When cation-initiated In₄P₃As on InAs under +0.1% strain is calculated with VASP (LAK) (remark: positive if it keeps its carrier in the second material), the valence band offset is 0.186 eV and the conduction band offset is 0.351 eV.
We ran HSE06 with PBE spin-orbit shift and PBE potential alignment on cation-initiated AlGaAs₂ on GaAs under −1.2% strain (remark: positive if it keeps its carrier in the second material) and found that its valence band offset is 0.292 eV and its conduction band offset is 0.134 eV.
When Ge on Ge at +1% strain, with As–Ga pairs is calculated with VASP (PBE) (remark: positive if it keeps its carrier in the second material), the valence band offset is -0.407 eV and the conduction band offset is 0.407 eV.
When cation-initiated Mg₂Cd₂Se₃Te on In₂PAs under +0.5% strain is calculated with VASP (PBE) (remark: positive if it keeps its carrier in the second material), the valence band offset is 1.00 eV and the conduction band offset is 0.134 eV.
When the Ga₂In₂PAs₃-on-Ga₄AsSb₃ stack (Ga₄AsSb₃ strain −1%, anion-first sequence) is calculated with VASP (LAK) (remark: positive if it keeps its carrier in the second material), the valence band offset is 0.558 eV and the conduction band offset is 0.0715 eV.
We ran VASP (LAK) on cation-initiated CdS on Ga₃InAs₃Sb under −1.5% strain (remark: positive if it keeps its carrier in the second material) and found that its valence band offset is 1.95 eV and its conduction band offset is -0.485 eV.
When cation-initiated Cd₂STe on GaSb under +0% strain is calculated with VASP (PBE) (remark: positive if it keeps its carrier in the second material), the valence band offset is 1.15 eV and the conduction band offset is -0.638 eV.
We ran VASP (PBE) on Ga3InAs2Sb2 on InAs at −0.5% strain, cation first (remark: positive if it keeps its carrier in the second material) and found that its valence band offset is -0.316 eV and its conduction band offset is 0.113 eV.
When AlGaP2 on Si at +1.4% strain, anion first is calculated with VASP (PBE) (remark: positive if it keeps its carrier in the second material), the valence band offset is 0.304 eV and the conduction band offset is 0.828 eV.
We ran our DFT code (PBE) on cation-initiated MgZn₃Se₃Te on Ga₂In₂PAs₃ under +0.45% strain (remark: positive if it keeps its carrier in the second material) and found that its valence band offset is 0.977 eV and its conduction band offset is 0.118 eV.
When ZnCdSe2 on GaInAs2 at +0.25% strain, cation first is calculated with VASP (PBE) (remark: positive if it keeps its carrier in the second material), the valence band offset is 0.964 eV.
When cation-initiated MgSe on In₂PAs under +0.5% strain is calculated with our DFT code (r2SCAN) (remark: positive if it keeps its carrier in the second material), the valence band offset is 1.75 eV and the conduction band offset is 0.943 eV.